Calculated properties

Li2RuZnC6N6 [Fm-3m]
functional: DFT-PBEsol
hole effective mass (harmonic mean over directions): 1.718 mₑ

MgCd3SeTe3 [Amm2]
functional: optPBE-vdW
hole effective mass (harmonic mean over directions): 0.210 mₑ

Na2HgSiS3Te [Cm]
functional: r²SCAN+D3(BJ)-ATM
hole effective mass (harmonic mean over directions): 0.995 mₑ

PN2Br5 [P1]
functional: BEEF-vdW
remark: doubtful
hole effective mass (harmonic mean over directions): 7.460 mₑ

sodium bismuth tetrafluoride [P4/mmm]
functional: DFT (r2SCAN)
remark: doubtful
hole effective mass (harmonic mean over directions): 4.184 mₑ

ordered AlAs0.5Sb0.5 [P3m1]
functional: PBEsol+D3
hole effective mass (harmonic mean over directions): 0.225 mₑ

Ga2AlPSb2 [Imm2]
functional: DFT-PBEsol
remark: doubtful: the gap is so narrow that the bands may be inverted
hole effective mass (harmonic mean over directions): 0.083 mₑ

ScIn2SbTe6 [Pm]
functional: DFT (r2SCAN)
remark: doubtful
hole effective mass (harmonic mean over directions): 0.270 mₑ

RbK2Cu3AsP [R3m]
functional: r²SCAN+D4
hole effective mass (harmonic mean over directions): 0.796 mₑ
highest Γ-point phonon frequency of the simulation cell: 363.2 cm-1
E_mix (ref. RbK2Cu3As2 and RbK2Cu3P2, both R-3m): 0.290 meV per atom

Al3P2As [C2/m]
functional: DFT-PBEsol
hole effective mass (harmonic mean over directions): 0.286 mₑ
polycrystalline shear modulus in the Voigt-Reuss-Hill approximation: 39.34 GPa
VRH Young's modulus: 100.2 GPa
Poisson's ratio (Voigt–Reuss–Hill average): 0.273
empirical Vickers hardness estimate: 5.941 GPa

ordered Cd0.25Zn0.75Te0.5Se0.5 [Amm2]
functional: vdW-DF3-opt1
hole effective mass (harmonic mean over directions): 0.164 mₑ

ordered RbTa0.75Nb0.25O3 [Im-3m]
functional: DFT (r2SCAN)
remark: doubtful
hole effective mass (harmonic mean over directions): 1.453 mₑ

ordered Ca0.5Sr0.5Se0.5Te0.5 [R3m]
functional: DFT (r2SCAN)
hole effective mass (harmonic mean over directions): 0.423 mₑ

CuInCl4 [I-4]
functional: DFT-PBEsol
remark: doubtful
hole effective mass (harmonic mean over directions): 3.425 mₑ

MgGa2Te2Se2 [C2]
functional: rev-vdW-DF2
hole effective mass (harmonic mean over directions): 0.269 mₑ

B2Ga2Al3P7 [R3m]
functional: DFT-PBEsol
hole effective mass (harmonic mean over directions): 0.283 mₑ
polycrystalline shear modulus in the Voigt-Reuss-Hill approximation: 56.24 GPa
VRH Young's modulus: 141.3 GPa
elastic constant C11: 167.1 GPa
elastic constant C12: 54.15 GPa

ordered BaAl0.5Ga1.5Te4 [P-42m]
functional: DFT (r2SCAN)
hole effective mass (harmonic mean over directions): 0.656 mₑ
highest Γ-point phonon frequency of the simulation cell: 323.5 cm-1
E_mix (ref. BaAl2Te4 and BaGa2Te4, both P4/nbm): 0.186 meV per atom

Ag3LiS2 [R-3m]
functional: DFT-PBEsol
hole effective mass (harmonic mean over directions): 1.309 mₑ
elastic constant C11: 25.73 GPa
elastic constant C12: 18.83 GPa
elastic constant C13: 34.79 GPa
elastic constant C33: 70.36 GPa

CdAl2Te2Se2 [C2]
functional: DFT (r2SCAN)
remark: doubtful
hole effective mass (harmonic mean over directions): 0.417 mₑ

CsK2I3 [P-3m1]
functional: optB88-vdW
hole effective mass (harmonic mean over directions): 1.070 mₑ

Cs2Zn2AsP [C2/m]
functional: DFT-PBEsol
hole effective mass (harmonic mean over directions): 0.142 mₑ
polycrystalline shear modulus in the Voigt-Reuss-Hill approximation: 24.07 GPa
VRH Young's modulus: 58.96 GPa
highest Γ-point phonon frequency of the simulation cell: 318.5 cm-1
E_mix (ref. CsZnP and CsZnAs, both P63/mmc): 1.832 meV per atom
Poisson's ratio (Voigt–Reuss–Hill average): 0.225

Mg4TaNbN6 [C2]
functional: DFT (r2SCAN)
hole effective mass (harmonic mean over directions): 0.525 mₑ
highest Γ-point phonon frequency of the simulation cell: 724.4 cm-1

GaAl4Sb5 [I-4]
functional: r²SCAN+D3(BJ)
hole effective mass (harmonic mean over directions): 0.177 mₑ

CaMg2Se3 [P-3m1]
functional: DFT-PBEsol
hole effective mass (harmonic mean over directions): 0.383 mₑ
polycrystalline shear modulus in the Voigt-Reuss-Hill approximation: 38.91 GPa
VRH Young's modulus: 96.19 GPa
elastic constant C11: 110.1 GPa
elastic constant C12: 34.64 GPa